compound  symmetry  system  theory  harmonic average of the effective mass of holes over crystal directions [mₑ]  median of the optical transition energies [eV]
GeSSe  P-4m2  (2,2) superlattice  r2SCAN meta-GGA  0.753  5.599